Simulation summary

With ωB97M-V/SMD//B3LYP-D4, we obtain for the second transition state in the aqueous cleavage of the Si-N bond of Si(NHSiH3)2(OH)-NHSiH3 (a cluster model of silicon nitride) by acid hydrolysis with H3O⁺ (3 further explicit waters, etchant at 1 mol/L, associative path; at this point: Si-N breaks) a Wiberg bond order between the central Si and the leaving N of 0.16, an IAO-derived charge of the silicon center of 1.82 e and an IAO partial charge of the leaving nitrogen atom of -0.98 e.
With ωB97M-V/SMD//B3LYP-D4, we obtain for the fourth transition state in the aqueous cleavage of the Si-N bond of SiF3-NHSiH3 (a cluster model of silicon nitride) by water (helped by NH3) (3 further explicit waters, etchant at 1 mol/L, associative path; at this point: H transfer) a Wiberg bond order between the central Si and the leaving N of 0.43, an IAO-derived charge of the silicon center of 1.98 e and an IAO partial charge of the leaving nitrogen atom of -0.95 e.